First-principles data

When N$_{3}$S$_{3}$Ti$_{4}$V$_{2}$ (C2/c, No. 15) is calculated with r2SCAN, the formation energy is -1.55 eV/atom.